First-principles data

We ran DFT (PBEsol) on AuSnZr in #187 and found that its average DOS within approximately ±0.2 eV of the Fermi level is 0.538 states/eV per atom and its ΔE relative to Pnma is 18.67 meV atom⁻¹. We ran hybrid DFT (HSE06) on Al3S4 in #65 and found that its average DOS within approximately ±0.2 eV of the Fermi level is 0.117 states/eV per atom.